Calculated properties

| formula | space group | case | functional | remark | result |
|---|---|---|---|---|---|
| Cd2HgZnS2Se2 | Aem2 | - | Stillinger-Weber (force field) | - | V/N 25.0 Å³/atom |
| β-PdCu | - | (110)-oriented surface, slab thickness = 10.5 Å | LDA | doubtful | mean density of states in a window of roughly ±0.2 eV centred on E$_F$ 0.754 states/eV per atom |
| L12 Fe3Pt | Pm-3m | (111) surface, 6.5 Å film | MEAM (force field) | - | surface formation energy 2.32 J m-2 |
| GaAl$_5$Sb$_6$ | P3m1, trigonal | neutral antisite Al on the Sb sublattice (AlSb) (site 1 of 6), periodic cell with 48 atoms | LDA | - | mean radial shift ⟨Δr⟩ of the defect's first neighbours (negative if inward) -0.055 Å; maximum host-atom displacement 0.075 Å |